Within PBE+D3(BJ), AlInPCl (R3m, #160) is found to have an electron band mass of 0.36 m₀. Within DFT (PBEsol), a sheet of CuAlTe2 is found to have an electron band mass of 0.20 m₀. ordered Mg0.2Cd0.8S0.8Se0.2 (R3m, #160) was studied in DFT (PBEsol), where its electron band mass equals 0.13 m₀. Sc3AlO6 (R3, #146) was studied in AM05 (remark: doubtful), where its electron band mass equals 2.54 m₀. Within DFT (PBEsol), alumotantite (aluminum tantalate) (uniaxial strain ∥ [010]: -2%) is found to have an electron band mass of 1.10 m₀. K4SnS4 (P-43m) (-1.5% biaxial strain in the (001) plane) was studied in DFT (PBE), where its electron band mass equals 0.42 m₀. Within DFT (PBEsol), ordered Ga0.625Al0.375P0.5As0.5 (Cm, #8) (remark: doubtful) is found to have an electron band mass of 0.35 m₀. Ca4PSbO (Cmcm, #63) (ordered, space group Amm2, 78% unlike pairs) was studied in DFT (PBEsol), where its electron band mass equals 0.24 m₀. Within DFT (PBE), Hf3N2O3 (Cmcm) is found to have an electron band mass of 0.93 m₀. Within DFT (r2SCAN), Al3AsSb2 (I-4m2, #119) is found to have an electron band mass of 0.18 m₀. ordered Cd0.5Zn0.5Te (P3m1, #156) was studied in DFT (PBE), where its electron band mass equals 0.07 m₀. LiBiO3 (R-3c) (on the lattice of LiNbO3) was studied in DFT (PBEsol), where its electron band mass equals 0.57 m₀. Within DFT (PBE), ordered PbZr0.5Hf0.5O3 (R3m, #160) is found to have an electron band mass of 0.36 m₀. Within DFT (PBE), ordered Mg0.5Zn0.5WO4 (P2, #3) (uniaxial strain ∥ [001]: +2.4%) is found to have an electron band mass of 2.22 m₀. Within DFT (r2SCAN), tungsten triselenide (P4/ncc, #130) is found to have an electron band mass of 0.69 m₀. Within SCAN, GaIn5P6 (P3m1, #156) is found to have an electron band mass of 0.10 m₀. PtZrS4 (P2/m, #10) was studied in r2SCAN+D3(BJ), where its electron band mass equals 0.45 m₀. Within MS2, ZnHgSiS4 (I-4, #82) is found to have an electron band mass of 0.25 m₀. colquiriite-type CrCaLiF6 was studied in DFT (PBEsol) (remark: doubtful), where its electron band mass equals 5.65 m₀. Within DFT (PBE), SrBi2O6 (P-31m) is found to have an electron band mass of 0.39 m₀. magnesium oxide (P4_2/mnm, #136) (uniaxial strain ∥ [001]: -1%) was studied in DFT (PBEsol), where its electron band mass equals 0.35 m₀. In5BN6 (P31m, #157) was studied in DFT (r2SCAN), where its electron band mass equals 0.07 m₀. Within DFT (PBE), yttrium orthoaluminate (R32, #155) is found to have an electron band mass of 0.47 m₀. GaSBr (Pmmn, #59) was studied in PBE+D3(BJ) (remark: doubtful), where its electron band mass equals 0.66 m₀. ordered Ga0.8Al0.2P (I-4, #82) was studied in DFT (PBEsol), where its electron band mass equals 0.32 m₀. Within DFT (PBE), ordered In0.75Ga0.25P (Cm, #8) ((001) biaxial strain, ε = -1.5%) is found to have an electron band mass of 0.07 m₀. Within DFT (PBE), ordered PbS0.25Se0.5Te0.25 (R3m, #160) ((0001) biaxial strain, ε = +0.5%) (remark: doubtful) is found to have an electron band mass of 0.13 m₀. InBN2 (P-62m) was studied in rev-vdW-DF2, where its electron band mass equals 0.27 m₀. NaLaTi2O6 (P4/mmm) (on the lattice of NaLaZr2O6) was studied in DFT (r2SCAN) (remark: doubtful), where its electron band mass equals 0.79 m₀. ordered CuIn0.5Ga0.5O2 (C2/m, #12) (uniaxial strain ∥ [001]: +2%) was studied in LAK, where its electron band mass equals 0.49 m₀. Within DFT (PBEsol), Cu3TeS3Cl (R3m, #160) is found to have an electron band mass of 0.58 m₀. AlB2N3 (Cm, #8) ((001) biaxial strain, ε = -1.2%) was studied in DFT (LDA), where its electron band mass equals 0.99 m₀.